Calculated properties

HSE run on Mn4Zn3GaSi4 in Amm2, orthorhombic, on the lattice of Mn4Zn3GaGe4 finished: mean density of states in a window of roughly ±0.4 eV centred on EF = 0.239 states/eV per atom, spin polarization P close to the Fermi level = 8.67 %, largest atomic spin magnetic moment = 4.112 μB
r²SCAN+D3(BJ) run on Ta3NbC2Se4 in Cm, monoclinic finished: mean density of states in a window of roughly ±0.4 eV centred on EF = 0.207 states/eV per atom, ω_max(Γ) of the simulation cell = 619.2 cm⁻¹, mixing energy relative to Nb2CSe2 and Ta2CSe2 in the R-3m structure = -2.614 meV/atom